Calculated properties

With r²SCAN+rVV10, we obtain for the reaction Ta-N + HBr → Ta-Br + H-N of one molecule with one Ta-N bond in Ta3N5 in non-crystalline form (product side, one reacting bond of 2 Å picked for a low-energy TS, attacked Ta centre bearing 5 N, departing N bearing 3 Ta at 113° and 137° to the reacting bond) (remark: a learned potential made the glass; other bonds change too; the molecule splits at another bond first; the attacked bond doesn't fully break) a partial charge of the attacked tantalum from Bader analysis of 2.55 e, a Bader charge on the leaving N atom of -1.56 e, a net atomic charge of the molecule's Br from Bader analysis of -0.54 e and a transferred-H Bader charge of 0.46 e.
Calculations on Si-C bond cleavage of SiF3-CH=CH2 by HF2⁻ (aq), a model cluster for low-k dielectric films, pristine or plasma-treated (3 additional explicit water molecules, 1 M etchant, associative mechanism) with ωB97M-V/SMD//B3LYP-D4 (remark: this method missed its lab check; no saddle was found, so a constrained structure stands in for it) yield a TS1 electronic energy relative to the free reactants (Si-F bond forms) of -21.2 kJ/mol.
Calculations on an ordered monolayer of the alkyne C14H26 (R-C≡CH → RCC* + ½ H2, R = dodecyl) on bare Pt(111) with rev-vdW-DF2 (remark: this kind of calculation missed its lab check) yield a grafting density σ with minimum energy per molecule (σ = 3.75, 4.28 or 5) of 3.75 molecules/nm².
Calculations on an O atom (in HO2Ru; bonded to Ru) of reacted RuO4 (split into HORu (with H from the slab, on C) and 3 × O (on Si)) on Si(111) slab with every first-layer Si terminated by a single CH3 (surface concentration Γ = 0.87 nm⁻²) with PBEsol ΔSCF on r²SCAN+rVV10 geometries (remark: its lab check passed, but had no case like this; other products may be lower; less sure, as electrons probably drifted into a level that the hole pulls down) yield a BE(O 1s) relative to E_vac of the surface prior to adsorption (single-line experimental calibration) of 533.94 eV.
Calculations on a Si atom (in a molecule with no bond to the surface; bonded to N and 3 C) of intact adsorbed SiMe3(NH2) on low-cristobalite SiO2 (101) facet terminated by single silanols at 4.9/nm² (surface concentration Γ = 0.61 nm⁻²) with r²SCAN ΔSCF on r²SCAN+rVV10 geometries (remark: its lab check passed, but had no case like this) yield a BE(Si 2p3/2) relative to E_vac of the surface prior to adsorption (single-line experimental calibration) of 106.13 eV, a binding energy offset of the silicon 2p3/2 photoemission peak from the substrate's own peak of -2.51 eV, a Si 2p3/2 core-level shift excluding final-state screening, relative to the same line of the substrate of -2.20 eV and a relaxation contribution to the Si 2p3/2 chemical shift with respect to the substrate peak of -0.31 eV.
Calculations on an O atom (bonded to 2 In, 1 Ga and 1 Zn; 3.21 Å from the defect) at an O vacancy holding one H (charge +1; as H on metal; the missing O was bonded to 2 In and 1 Ga; nearest metals Ga at 1.7 Å, In at 2.2 Å, In at 2.3 Å, Ga at 3.0 Å and Zn at 3.1 Å) in amorphous InGaZnO4 of low density (4.75 g/cm³) with r²SCAN (remark: not checked against measurements; a learned potential made the glass; without the cell's charged background, about 0.2 eV higher per unit of positive charge; with the core hole its sign may differ) yield an O 1s binding energy shift without final-state effects, relative to the O average in the defect-free film of 0.41 eV and an initial-state O 1s core-level binding energy shift relative to the same atom in the defect-free structure of 0.11 eV.
Calculations on a single Mo adatom on Al(111) with Sn in a quarter of its top layer with transition-state theory on PBEsol (remark: not checked against measurements; a lower route may have been missed; the adatom is metastable, as it's lower once it enters or rearranges the surface; the adatom is partly embedded, or the surface buckles under it; the added element's arrangement is assumed; the prefactor is assumed, and may be tenfold off) yield an adatom-surface atom exchange rate per path at 25 °C of 7.8e+06 s⁻¹, an adatom-surface atom exchange rate per path at 100 °C of 1.5e+08 s⁻¹, an adatom-surface atom exchange rate per path at 250 °C of 4.7e+09 s⁻¹ and an adatom-surface atom exchange rate per path at 400 °C of 3.4e+10 s⁻¹.
Calculations on the dissociation of adsorbed MoF5 into adsorbed MoF4 and F on Zn-precovered Mo(110) (14.3 Zn atoms per nm²) (in-plane cell area 1.12 nm²) with RPBE//rev-vdW-DF2 (remark: the barrier may be too high, as the path starts above the reactants' lowest state) yield an activation barrier relative to the adsorbed reactant of 0.04 eV, an ETS − E(gas-phase reactant) of 0.06 eV and an ETS(covered) − ETS(clean), both relative to the gas phase of 2.55 eV.
With ωB97M-V/SMD//B3LYP-D4, we obtain for the second transition state in the aqueous cleavage of the Si-Si bond of SiH2F-SiH3 (a cluster model of silicon) by F⁻ with NH4⁺ (3 further explicit waters, etchant at 1 mol/L, its parts already together, associative path; at this point: Si-O forms and Si-Si breaks) a Wiberg bond index of the Si–Si bond to the leaving group of 0.30, an IAO atomic charge at the Si centre of 1.38 e and an IAO charge on the leaving Si of -0.18 e.
With PBEsol on rescaled r²SCAN geometries, we obtain for interstitial Cl in Ti5Si3 in P63/mcm (under 1 bar of Cl2, if no compound forms) (remark: not checked against measurements; beyond the dilute limit, so only a formal value) a log10 of the equilibrium concentration of dissolved Cl in atoms per host atom at 100 °C of 20.7, a log10 of the equilibrium concentration of dissolved Cl in atoms per host atom at 400 °C of 8.9 and a log10 of the equilibrium concentration of dissolved Cl in atoms per host atom at 800 °C of 3.6.
Calculations on a surface Mg atom (bonded to 4 O, and to O of the adsorbate; level with the adsorbate-free surface's top heavy atom; one of 3 alike) beside intact adsorbed Mo(CO)6 on clean (100)-oriented MgO surface (surface concentration Γ = 0.71 nm⁻²) with PBEsol ΔSCF on r²SCAN+rVV10 geometries (remark: its lab check passed, but had no case like this; its calibration, in a metal, may not carry over; a bond of the surface opens) yield a BE(Mg 2p3/2) relative to E_vac of the surface prior to adsorption (single-line experimental calibration) of 53.95 eV.
Calculations on the fifth intermediate in the aqueous cleavage of the Si-O bond of Si(NH2)2(OH)-OSiH3 (a cluster model of silicon oxynitride) by HF with HCl (3 further explicit waters, etchant at 1 mol/L, its parts already together, associative path; at this point: adduct) with B3LYP-D4/C-PCM yield a r(Si–O_leaving) of 1.751 Å, an internuclear separation R(Si–F) of the new bond of 1.720 Å and an angle subtended at the central atom by the added group and the leaving group of 90 deg.
Calculations on the band of the wag of NH2 bonded to Hf and Si (the lower in wavenumber of 2 such; one mode per cell) at the reacting site before the step N-HfCl(NH2)2* + NH3 → N-Hf(NH2)3* + HCl (earlier: HfCl4 binds at N-H and loses Cl as HCl, then NH3 replaces the grafted group's Cl with NH2, releasing HCl (twice)) on β-Si3N4(0001) covered with NH2 (6.0 nm⁻²) and NH (6.0 nm⁻²) (in-plane cell area of 1.5 nm²) with r²SCAN+rVV10 (remark: such values missed their lab check in r2SCAN+rVV10) yield a harmonic normal-mode frequency of 834 cm⁻¹ and a harmonic frequency with H replaced by D of 655 cm⁻¹.
Calculations on gaseous In(acac)3 (name: tris(acetylacetonato)indium) with binary-encounter-Bethe (BEB) theory on G0W0 levels//ωB97X-D3(BJ) (remark: not checked against measurements) yield an incident electron energy at maximum ionization cross section of 80 eV.
Calculations on WS2 in P63/mmc (2H, uniaxial tensile stress along [0001]) with r²SCAN+rVV10 yield a Young's modulus E in the linear elastic regime of 50 GPa.
Calculations on ZrF4 adsorbed on Al-terminated D023-ZrAl3(110) with optB88-vdW//rev-vdW-DF2 (remark: the same calculation in rev-vdW-DF2 missed its lab check) yield a ΔE_ads (negative for stable adsorption) of -2.27 eV and a reaction energy of formation from solid zirconium, gaseous HF and gaseous H2 of -8.98 eV.
With DD-PBE0 on r²SCAN+rVV10 geometries, we obtain for perovskite BaTiO3 with 2 K for Ba and 1 O vacancy in 8 formula units (lowest arrangement found, stress-free, space group Cm) (remark: not checked against measurements) a calculated bandgap of 3.84 eV.
Calculations on the elementary step HCO* + * → CO* + H* on Ir(100) with rev-vdW-DF2 (remark: the saddle is mainly another motion than the bond's breaking) yield a C–H distance in the transition state, breaking bond of 1.17 Å, a ν_imag of the transition state (magnitude, slab frozen) of 125 cm⁻¹, a total net Bader charge of the adsorbed species in the TS geometry of -0.11 e and a ZPE correction to the forward barrier of -0.08 eV.
Calculations on the prereaction complex for the ligand exchange PtF6(g) + BCl3(g) → PtClF5(g) + BCl2F(g) (in the S = 1 spin state) with r²SCAN-D4//ωB97X-D3(BJ) (remark: not checked against measurements; strong spin-orbit coupling is left out) yield an enthalpy minus the summed enthalpies of the isolated reactants, all at 298 K of -54.2 kJ/mol.
Calculations on the etch step SF4(g) → F (on 1 Zn) + SF3 (on 1 S and 1 Zn) (SF4 breaking its S-F bond) on bare ZnS(110) (zinc-blende phase) (surface area of 1.22 nm² per cell) with r²SCAN+rVV10 yield a r(F-S) at the TS, bond broken of 2.33 Å and a lower bound on the imaginary frequency of the first-order saddle point of 144 cm⁻¹.
With harmonic transition-state theory on RPBE//rev-vdW-DF2, we obtain for the reaction Co(acac)3* → Co(CH3C(O)CHC(CH2)O)(acac)2* + H* on Si-terminated CoSi2(111) precovered with 6.1 H per nm² (1.49 nm² cell, acac: acetylacetonate) (remark: any barrier to entering the layer is left out; may be too fast, as any rise to the separated fragments isn't counted) a log10(sr) at 300 °C, with sr the reactive sticking coefficient without blocking by the layer of -28.2.
Calculations on an In atom (bonded to 5 O; 2.96 Å from the defect) at an O vacancy (charge 0; the missing O was bonded to 1 In, 1 Ga and 1 Zn; nearest metals Ga at 1.7 Å, Zn at 1.7 Å, In at 2.2 Å, In at 3.0 Å and Zn at 3.3 Å) in a-In–Ga–Zn–O with cation ratio In:Ga:Zn = 2:1:3 with LAK on r²SCAN geometries (remark: such values missed their lab check, which had only other elements; a learned potential made the glass) yield a ¹¹⁵In NQCC (C_Q) of 209 MHz.
Calculations on Cd on In's site next to P on In's site in zinc-blende InP in F-43m (charge +1, Cs symmetry, local vibrational mode: the 9th highest of 9 found about its light atoms, in a phonon gap) with r²SCAN (remark: its lab check passed, but had no case like this; further local modes may be missing) yield a mode frequency (harmonic) of 184 cm⁻¹.
With rev-vdW-DF2//r²SCAN+rVV10, we obtain for the reaction HBr(g) → HBr(surface, split or whole) on HBr/SnO2(110) (rutile, 7.0 molecules nm⁻² adsorbed on the clean surface) (surface area of 1.29 nm² per cell) (remark: not checked against measurements; a rebuilt layer, which a real surface needn't reach; sensitive to the slab's thickness) an average reaction energy from zero to this coverage of -1.40 eV and an avg. reaction energy, initial coverage 4.7 nm⁻², final coverage as stated of -0.46 eV.
With harmonic transition-state theory on RPBE//rev-vdW-DF2, we obtain for the reaction Si3H8* → SiH3SiH2* + SiH3* on Ni-terminated δ-Ni2Si(100) (axes b < a < c) precovered with 2.9 CH2CHCH2 per nm² (1.05 nm² cell) (remark: the layer rearranges into a higher form than its reference, and a lower one may exist) a log10(sr) at 300 °C, with sr the reactive sticking coefficient without blocking by the layer of -10.7.
Calculations on gaseous Nb(iPr)Cl4 (name: tetrachloro(isopropyl)niobium) with G0W0@ωB97X-D3(BJ)//ωB97X-D3(BJ) (remark: not checked against measurements) yield a binding energy of occupied level 13, counted from the highest, with levels of like energy grouped of 14.8 eV, a binding energy of occupied level 14, counted from the highest, with levels of like energy grouped of 15.6 eV, a binding energy of occupied level 15, counted from the highest, with levels of like energy grouped of 16.2 eV, a binding energy of occupied level 16, counted from the highest, with levels of like energy grouped of 19.6 eV, a binding energy of occupied level 17, counted from the highest, with levels of like energy grouped of 22.9 eV and a binding energy of occupied level 18, counted from the highest, with levels of like energy grouped of 24.5 eV.
With HSE, we obtain for interstitial O near the interface of amorphous ZrO2 on amorphous Al2O3 (5.3 Å into the amorphous ZrO2 from interface 1, bonded to 3 Zr at charge +2, bonded to 3 Zr at charge -2) (remark: one site in one model; a metastable level; the glass itself may hold the carrier; the defect moves or rebonds away from this site; not converged with the cell's size; its depth differs with its charge; this method missed its lab check; includes rebonding) a vertical charge transition level above the VBM of amorphous ZrO2 (charge +2 → +1) of 2.84 eV, a reorganisation energy released in charge state +1 after vertical charge transition from +2 of 1.90 eV and a total mass-weighted displacement, +2/+1 of 12.0 amu^½ Å.
With r²SCAN, we obtain for InSb (F-43m) with B on 3.12% of the In sites (4.5×10²⁰ cm⁻³) (periodic array of neutral dopants, at the undoped r2SCAN+rVV10 lattice, no spin-orbit coupling) (remark: the same calculation in HSE06 missed its lab check; the doped cell's gap is inverted; the doped cell is a semimetal) a calculated doped-minus-undoped band gap difference using the host-like band edges of -0.153 eV.
With rev-vdW-DF2, we obtain for an ordered monolayer of the sulfonic acid C6H6O3S (R-SO3H → RSO3* + H*, R = phenyl, H* on a surface anion) on unfunctionalized RuO2(110) (3.4 molecules/nm², 2 per cell) (remark: this kind of calculation missed its lab check; r2SCAN+rVV10's magnetism here may be an artefact; such tilts were far too large; without spin, though the layer may be magnetic) a mean chain tilt from the substrate normal of 37.5 deg.
Calculations on interstitial Cu atom at an edge-type threading dislocation (a-type) in ZnO in P63mc (Burgers vector 1/3⟨11-20⟩, line along [0001], glide plane (1-100), core structure: 8 ring, one defect per 10.4 Å of line) with HSE06 on r²SCAN geometries (remark: the same calculation in r2SCAN missed its lab check in Si) yield a segregation energy to the dislocation with EF at VBM + 0.21 eV, sign chosen so that positive means attraction of 1.81 eV and a segregation energy to the dislocation with EF at VBM + 2.45 eV, sign chosen so that positive means attraction of 1.81 eV.
Calculations on the fluorine-containing Σ = 7 (321)[-111] symmetrical tilt boundary in face-centred cubic Cu (substitutional (Cu replaced), solute loading 1.05 atoms per nm²) with r²SCAN yield a minimum F–Cu separation of 2.11 Å, a net Bader charge of the F solute atom of -0.77 e and an expansion normal to the boundary relative to the clean boundary of -0.02 Å.
With harmonic transition-state theory on rev-vdW-DF2, we obtain for the reaction Ti(CH3)2Cp2* → Ti(CH3)Cp2* + CH3* on Si-terminated C54-TiSi2(111) precovered with 13.2 H per nm² (1.82 nm² cell) (remark: this method missed its lab check on clean surfaces' barriers; the layer has a lower arrangement that the search missed; the surface itself rearranges; counts from the reactant's rearranged layer; the top may be too high, as its layer is in a higher form than the reactant's; the search may have missed a lower arrangement of the layer; may include a further rebuilding of the surface; any barrier to entering the layer is left out; only an estimate, as no saddle converged; may be too fast, as any rise to the separated fragments isn't counted) a log10(sr) at 300 °C, with sr the reactive sticking coefficient without blocking by the layer of -7.6.